Calculated properties

[r2SCAN] TiSn3S4Te4 in C2: unit-cell parameter a = 12.98 Å, unit-cell parameter b = 7.807 Å, cell parameter along the c axis = 7.675 Å
[r2SCAN] ordered MgSn0.5Si0.5N2 in I-42m: unit-cell parameter a = 4.511 Å, cell parameter along the c axis = 9.483 Å
[r2SCAN] Ti2Hf2MoC5 in R-3m, vanadium at the hafnium position, 1/8 substitution: unit-cell parameter a = 3.143 Å, cell parameter along the c axis = 38.41 Å, ⟨d⟩ from the doped site to its 6 NNs = 2.173 Å, ΔV_atom/V_atom = -1.144 %
[HSE06] monoclinic fergusonite lutetium niobate, gold at the niobium position (Au_{Nb}), 1/4 substitution: unit-cell parameter a = 6.851 Å, unit-cell parameter b = 10.78 Å, cell parameter along the c axis = 5.024 Å, ⟨d⟩ from the doped site to its 4 NNs = 1.974 Å, ΔV_atom/V_atom = -0.011 %